Simulation summary

Q: What does DFT (LDA) give for AuCu2Sn (Amm2) (remark: doubtful: it includes the strain energy of another functional's geometry)?
A: The ΔE_f is 0.04 eV atom⁻¹.

Task: estimate the DFT (PBEsol) result for LuCo₂Ge₂ (I4/mmm, no. 139).
Answer: ΔE_f -0.63 eV atom⁻¹

Q: What does PET-OMAD-S (machine-learned potential) give for Ge₅Te₆ (C2/m, no. 12)?
A: The ΔE_f is -0.07 eV atom⁻¹.

Task: estimate the PET-OMat-S (machine-learned potential) result for Mg₃HfPd₄ (P4/mmm, no. 123).
Answer: ΔE_f -0.72 eV atom⁻¹

Q: What does r²SCAN+rVV10 give for IrNiSn4 (P4/mmm)?
A: The ΔE_f is -0.25 eV atom⁻¹.

Q: What does WC give for Lu₃In₃Te₂Se₄ (P1, no. 1) (remark: doubtful: it includes the strain energy of another functional's geometry)?
A: The ΔE_f is -1.13 eV atom⁻¹.

Q: What does PBEsol+D3 give for Bi₄O₇ (P1̄, no. 2) (remark: doubtful: it includes the strain energy of another functional's geometry)?
A: The ΔE_f is -1.20 eV atom⁻¹.

Q: What does DFT (PBEsol) give for Rh₃Ga₂S₂ (R3̄m, no. 166)?
A: The ΔE_f is -0.53 eV atom⁻¹.

Q: What does DFT (r2SCAN) give for TaW₂Mo₄ (Cm, no. 8)?
A: The ΔE_f is -0.08 eV atom⁻¹.

Task: estimate the hybrid DFT (HSE06) result for ZnWN₂ (P6₃/mmc, no. 194).
Answer: ΔE_f -0.31 eV atom⁻¹

Task: estimate the hybrid DFT (HSE06) result for Fe₃Co₅ (P3m1, no. 156) (remark: doubtful: it includes the strain energy of another functional's geometry).
Answer: ΔE_f 0.19 eV atom⁻¹

Task: estimate the r²SCAN+rVV10+SOC result for MoSeTe (Imm2, no. 44) (remark: doubtful: it includes the strain energy of another functional's geometry).
Answer: ΔE_f -0.51 eV atom⁻¹